Simulation summary

| Formula | Symmetry | Case | Method | Result | observed |
|---|---|---|---|---|---|
| In4Se3 | Pnnm | temperature: 600, bands: hse06, carriers: electrons, doping: 19 | r2SCAN's bands fitted to HSE06's (with spin-orbit coupling) | Eg of the adopted band structure in HSE06 with spin-orbit interaction 0.59 eV | - |
| rhombohedral Ta2LaSrO3N3 | R32 | - | DFT-HSE06 | volume per atom 13.1 A^3/atom | - |
| monoclinic ThBa2Li2S5(10-1) | C2/m | - | r2SCAN+rVV10 | E_vac − E_VBM 5.31 eV | - |
| monoclinic InZnSr3 | P2_1/m | spin-orbit: if heavy | DFT-r2SCAN | 300 K resistivity of 8-nm-wide square nanowires from r2SCAN, corrected for spin-orbit interaction where applicable 57.9 μΩ cm | - |
| tetragonal ZnCu2SiTe4 | I-4 | - | DFT-r2SCAN | density ρ 5.71 g/cc; energy above the convex hull of competing phases 9 meV atom⁻¹; cohesive energy Ec 3.11 eV per atom | ZnCu2SiTe4 (tetragonal): density 5.795 g/cm³ (from X-ray cell) |
| pyrophanite (manganese titanate) | - | - | HSE06, on the structure from r2SCAN+U, of the electrons alone, at long wavelengths | refractive index anisotropy (Δn) 0.175; RI 2.248 | size of the birefringence 0.27 (pyrophanite, at 589 nm), refractive index 2.21 (at 589 nm, least principal value) |
| Mg3HgS4 | Pmn21 | temperature: 300 | Boltzmann equation in the hybrid HSE06 | average lattice thermal conductivity at 300 K from the Boltzmann transport equation (HSE06) 4.70 W/m·K; HSE06-BTE phonon thermal conductivity at 300 K, minimised over all directions 4.06 W/m·K; ratio of κL along the most conductive direction to that along the least conductive at 300 K (Boltzmann transport, HSE06) 1.25; average phonon linewidth-to-frequency ratio at 300 K from the Boltzmann transport equation with HSE06 1.68 %; fractional contribution of the wave-like channel to κph at T = 300 K (BTE, HSE06 force constants) 4.43 % | - |
| trigonal Bi2Mg2Sr | P-3m1 | - | DFT-HSE06 | calculated electronic band gap 1.13 eV | - |
| chalcopyrite magnesium germanium phosphide | - | - | an optimally tuned hybrid (PBE-based) | SR exact-exchange weight from optimal tuning 22.9 %; ⟨r²⟩ − ⟨r⟩² of the Wannier function used for tuning 2.95 Å² | - |
| cubic lanthanum oxide | Ia-3 | - | DFT-HSE06 | calculated lowest direct bandgap 5.12 eV; density ρ 5.93 g/cc; energy above the convex hull of competing phases -484 meV atom⁻¹ | density 5.898 g/cm³ (cubic); La2O3 (C-form, Ia-3): optical gap 5.6 eV (film, onset of strong absorption, UV absorption edge) |
| hexagonal Mn6Si2B | P-62m | - | DFT-r2SCAN | density ρ 6.12 g/cc; energy above the convex hull of competing phases 38 meV atom⁻¹; cohesive energy Ec 4.19 eV per atom; DOS(EF) 0.44 per eV per atom | - |
| monoclinic Ga6Ba5O14 | P2_1/c | - | DFT-r2SCAN | bulk modulus B 90 GPa | - |
| MgZn4Se5 | I-4 | - | DFT-r2SCAN | density ρ 4.83 g/cc; energy above the convex hull of competing phases 9 meV atom⁻¹; cohesive energy Ec 2.99 eV per atom | - |
| SrSnGeO5 | P-1 | (110) surface | r2SCAN+rVV10 | E_surf 0.88 J/m2 | - |
| ZrSi2O6 | C2/c | - | G0W0 with spin-orbit coupling | calculated electronic band gap 8.29 eV | - |
| monoclinic Fe2MgCu3O8 | C2/m | - | r2SCAN+U | bulk modulus B 71 GPa | - |